Calculated properties

* the gas-phase ion-pair formation e⁻ + C5F12 → CF3CF2CF2CF2CF2⁺ + F⁻ + e⁻, parent molecule: perfluoropentane: B2GP-PLYP-D3(BJ)//ωB97X-D3(BJ) (remark: not checked against measurements) thermochemical threshold at 0 K 10.74 eV
* gas-phase dissociative ionization e⁻ + SnH3Ph → SnH2Ph + H⁺ + 2 e⁻: ωB97M-V//ωB97X-D3(BJ) (remark: not checked against measurements) thermochemical threshold at 0 K 16.63 eV
* Br-loss channel forming NiCl⁻ in DEA to gaseous NiClBr: PBE0-D3(BJ)//ωB97X-D3(BJ) (remark: not checked against measurements; a ground state's spin is unsure) thermochemical threshold at 0 K 1.93 eV
* gas-phase ion-pair formation e⁻ + MoCl4(NCMe) → MoCl4⁻ + MeCN⁺ + e⁻, NCMe: acetonitrile: PBE0-D3(BJ)//ωB97X-D3(BJ) (remark: not checked against measurements) thermochemical threshold at 0 K 9.91 eV